Computed values

compound  space group  case  method  result
PdNiGe2  P21/m  (010) surface, 5.3 Å film  HISS  density of states within about 0.2 eV of the Fermi level 0.261 states/eV per atom
CoAg  P-3m1  (10-10) facet, slab thickness = 7.0 Å  r2SCAN+rVV10  density of states within about 0.2 eV of the Fermi level 0.609 states/eV per atom; spin polarisation near the Fermi level -56.13 %; largest spin moment on one atom 2.129 μB
Mn5FeCo6  Cmmm  (010) facet, slab thickness = 11.9 Å  r2SCAN+rVV10  density of states within about 0.2 eV of the Fermi level 0.715 states/eV per atom; spin polarisation near the Fermi level 38.26 %; largest spin moment on one atom 3.659 μB
IrRh4  -  (110) film, approx. thickness: 8 Å, orientation: {210} (parent cubic basis), substitution: Co for outermost Rh  GGA-PBEsol  density of states within about 0.2 eV of the Fermi level 1.621 states/eV per atom; spin polarisation near the Fermi level -25.13 %; largest spin moment on one atom 1.854 μB
Ta3C2  R-3m  (11-20) facet, slab thickness = 6.2 Å  GGA-PBEsol  density of states within about 0.2 eV of the Fermi level 0.717 states/eV per atom
SrScHfPt2  I-4m2  -  r2SCAN+SOC  density of states within about 0.2 eV of the Fermi level 0.809 states/eV per atom
TaMnPt2  I4/mmm  (100) facet, slab thickness = 7.7 Å  r²SCAN  density of states within about 0.2 eV of the Fermi level 0.664 states/eV per atom; spin polarisation near the Fermi level 4.19 %; largest spin moment on one atom 4.295 μB
TiCoNiCu  -  (110) film, ~8 Å thick, outermost Cu replaced by Ag  r²SCAN  density of states within about 0.2 eV of the Fermi level 0.598 states/eV per atom; spin polarisation near the Fermi level -31.15 %; largest spin moment on one atom 1.247 μB